First-principles data

We ran r2SCAN on the HfZnAlGe (101) surface (Pmmm, #47) and found that its workfunction is 4.2 eV.
When FeGaAl (I4mm, #107) is calculated with r2SCAN, the volume is 13 Å³/atom.